r2SCAN + SOC run on beta-Ni3Sb, r2SCAN structure (remark: the lattice has imaginary phonons at 295 K in one or more functionals) finished: average Fermi velocity = 5.74 ×10⁵ m/s
LAK run on ScCuGe (scandium copper germanide) in P-62m, no. 189, r2SCAN structure finished: average Fermi velocity = 4.11 ×10⁵ m/s
HSE06 hybrid DFT run on CsCl-type ScCd, r2SCAN structure finished: average Fermi velocity = 6.21 ×10⁵ m/s
r2SCAN meta-GGA run on LiNi2Si (lithium nickel silicide) in Fm-3m, no. 225, r2SCAN structure finished: average Fermi velocity = 6.27 ×10⁵ m/s
r2SCAN meta-GGA run on LuAl intermetallic in Pbcm, no. 57, r2SCAN structure, axes c < a < b finished: average Fermi velocity = 3.07 ×10⁵ m/s
DFT (PBEsol) run on LaNiC2 (lanthanum nickel carbide) in Amm2, no. 38, r2SCAN structure, axes a < b < c finished: average Fermi velocity = 3.18 ×10⁵ m/s
DFT (PBEsol) run on L12 YPt3, r2SCAN structure finished: average Fermi velocity = 5.17 ×10⁵ m/s
HSE06 hybrid DFT run on HfIrSn in P-62m, r2SCAN structure finished: average Fermi velocity = 7.77 ×10⁵ m/s
r2SCAN + SOC run on Ni3Sn-type lanthanum trialuminide in P63/mmc, no. 194, r2SCAN structure finished: average Fermi velocity = 5.99 ×10⁵ m/s
LAK run on CsCl-type RhIn in Pm-3m, r2SCAN structure (remark: the lattice has imaginary phonons at 295 K in one or more functionals) finished: average Fermi velocity = 7.38 ×10⁵ m/s
DFT (PBEsol) run on TiP-type HfAs in P63/mmc, r2SCAN structure finished: average Fermi velocity = 5.06 ×10⁵ m/s
HSE06 hybrid DFT run on Ni3Sn-type La3Al, r2SCAN structure finished: average Fermi velocity = 4.41 ×10⁵ m/s